Simulation summary

GGA-PBEsol predicts that tetragonal Ag<sub>3</sub>IrTi<sub>4</sub> in P4/mmm, no. 123 (in the Ti<sub>4</sub>IrCu<sub>3</sub> lattice) has a mean density of states in a window of roughly ±0.2 eV centred on E<sub>F</sub> of 1.137 states/eV per atom.
GGA-PBE gives trigonal Al<sub>3</sub>Ir<sub>2</sub>Ti in P-3m1, no. 164 (in the TiNi<sub>2</sub>Al<sub>3</sub> lattice) a ⟨d<sub>NN</sub>⟩ of 2.601 angstrom and a ⟨d<sub>NN</sub>⟩ (Ir site, 12-fold coordination) of 2.679 angstrom.
r²SCAN predicts that trigonal Si<sub>2</sub>CGe in P3m1, no. 156 has a mean atomic volume of 15.2 Å^3/atom.
GGA-PBEsol predicts that trigonal GaInAs<sub>2</sub> in P3m1, no. 156 (under biaxial strain of -0.75% in the (11-20) plane) has an a-axis length of 4.130 angstrom, a lattice parameter c of 6.799 angstrom, a D<sub>calc</sub> of 5.491 g/cm³, a ⟨d<sub>NN</sub>⟩ of 2.499 angstrom, a distance from indium to the closest atom in its first coordination shell of 2.577 angstrom and a longest In–X distance (X = first-shell neighbor) of 2.621 angstrom.
PET-OMAD-S (machine-learned potential) predicts that tetragonal AlIn<sub>2</sub>As<sub>3</sub> in I-4m2, no. 119 has an elastic constant C<sub>44</sub> of 36.64 GPa, a Voigt-Reuss-Hill Poisson ratio ν<sub>VRH</sub> of 0.294, a Vickers hardness predicted by an empirical model of 4.141 GPa, a speed of sound (longitudinal, polycrystalline) of 4.313 km/s, a polycrystalline shear wave velocity of 2.328 km/s and a θ<sub>D</sub>^el of 260.1 K.
GGA-PBEsol predicts that trigonal sodium selenite (Na<sub>2</sub>SeO<sub>3</sub>) in P321, no. 150 (+2.25% biaxial strain in (0001), no Poisson relaxation) has a ⟨d<sub>NN</sub>⟩ of 1.968 angstrom, a distance from sodium to the closest atom in its first coordination shell of 2.411 angstrom and a longest Na–X distance (X = first-shell neighbor) of 2.536 angstrom.
GGA-PBE gives a sheet of VS2 a ⟨d<sub>NN</sub>⟩ of 2.352 angstrom, a z<sub>max</sub> − z<sub>min</sub> of the atomic positions of 2.939 angstrom, an a-axis length of 3.181 angstrom and a ⟨d<sub>NN</sub>⟩ (S site, 3-fold coordination) of 2.352 angstrom.
LDA (VWN) gives KVH3 in Pm-3m a highest spin magnetic moment among all atomic sites of 2.545 μ_B.
WC gives Cd2Mn3O8 in C2/m a highest spin magnetic moment among all atomic sites of 2.737 μ_B.
SevenNet-l3i5 (machine-learned potential) predicts that ordered In0.5Ga0.25Al0.25P in R3m has a formation energy per atom of -0.35 eV/atom.
LDA predicts that cubic indium suboxide (In<sub>2</sub>O) in Pn-3m, no. 224 has a mean density of states in a window of roughly ±0.2 eV centred on E<sub>F</sub> of 0.517 states/eV per atom.
GGA-PBEsol predicts that rhombohedral Co<sub>3</sub>RuSi<sub>4</sub> in R3, no. 146 (under biaxial strain of +3% in the (10-10) plane) has a computed bandgap energy of 0.00 eV.